Computed values

| Formula | Symmetry | Theory | Result |
|---|---|---|---|
| TiCuSi2 | P4/nmm | r²SCAN | titanium 3d density of states at the Fermi energy per eV per titanium atom 1.08; copper 3d density of states at the Fermi energy per eV per copper atom 0.15; silicon 3p density of states at the Fermi energy per eV per silicon atom 0.24 |
| YPd6Zn | P4/mmm | r²SCAN | yttrium 4d density of states at the Fermi energy per eV per yttrium atom 0.59; palladium 4d density of states at the Fermi energy per eV per palladium atom 0.89; zinc 3d density of states at the Fermi energy per eV per zinc atom 0.015 |
| SrNiPt₂Ga₄ | R3̄m, #166 | r²SCAN | strontium 4d density of states at the Fermi energy per eV per strontium atom 0.29; nickel 3d density of states at the Fermi energy per eV per nickel atom 0.47; platinum 5d density of states at the Fermi energy per eV per platinum atom 0.22; gallium 4s density of states at the Fermi energy per eV per gallium atom 0.053; gallium 4p density of states at the Fermi energy per eV per gallium atom 0.23 |
| Sr₂Pd₂Bi₃ | Cmcm, #63 | r2SCAN+rVV10 | strontium 4d density of states at the Fermi energy per eV per strontium atom 0.22; palladium 4d density of states at the Fermi energy per eV per palladium atom 0.21; bismuth 6s density of states at the Fermi energy per eV per bismuth atom 0.026; bismuth 6p density of states at the Fermi energy per eV per bismuth atom 0.39 |
| Sc₂RuCu | P4/mmm, #123 | r²SCAN | scandium 3d density of states at the Fermi energy per eV per scandium atom 0.57; ruthenium 4d density of states at the Fermi energy per eV per ruthenium atom 0.34; copper 3d density of states at the Fermi energy per eV per copper atom 0.11 |
| Na₃Cd₂PtO₆ | C2/m, #12 | r²SCAN | cadmium 4d density of states at the Fermi energy per eV per cadmium atom 0.064; platinum 5d density of states at the Fermi energy per eV per platinum atom 1.48; oxygen 2p density of states at the Fermi energy per eV per oxygen atom 0.46 |
| CaLa2Mg | Immm | r²SCAN | calcium 3d density of states at the Fermi energy per eV per calcium atom 0.45; lanthanum 5d density of states at the Fermi energy per eV per lanthanum atom 1.04; lanthanum 4f density of states at the Fermi energy per eV per lanthanum atom 0.086 |
| Zr₅Ga₂Sb | I4/mcm, #140 | r²SCAN | zirconium 4d density of states at the Fermi energy per eV per zirconium atom 1.31; gallium 4s density of states at the Fermi energy per eV per gallium atom 0.019; gallium 4p density of states at the Fermi energy per eV per gallium atom 0.25; antimony 5s density of states at the Fermi energy per eV per antimony atom 0.011; antimony 5p density of states at the Fermi energy per eV per antimony atom 0.066 |
| NdCoC2 | Cc | r²SCAN | neodymium 5d density of states at the Fermi energy per eV per neodymium atom 0.13; cobalt 3d density of states at the Fermi energy per eV per cobalt atom 0.34; carbon 2p density of states at the Fermi energy per eV per carbon atom 0.057 |
| SrPt4Ga2Al | R-3m | r²SCAN | strontium 4d density of states at the Fermi energy per eV per strontium atom 0.57; platinum 5d density of states at the Fermi energy per eV per platinum atom 0.22; gallium 4s density of states at the Fermi energy per eV per gallium atom 0.054; gallium 4p density of states at the Fermi energy per eV per gallium atom 0.35; aluminum 3p density of states at the Fermi energy per eV per aluminum atom 0.24 |
| Ba₃Au₈Ga₃ | C2/m, #12 | r²SCAN | barium 5d density of states at the Fermi energy per eV per barium atom 0.61; gold 5d density of states at the Fermi energy per eV per gold atom 0.090; gallium 4s density of states at the Fermi energy per eV per gallium atom 0.10; gallium 4p density of states at the Fermi energy per eV per gallium atom 0.80 |
| Zr₂V₃Pt | P6₃/mmc, #194 | r²SCAN | zirconium 4d density of states at the Fermi energy per eV per zirconium atom 0.55; vanadium 3d density of states at the Fermi energy per eV per vanadium atom 0.85; platinum 5d density of states at the Fermi energy per eV per platinum atom 0.23 |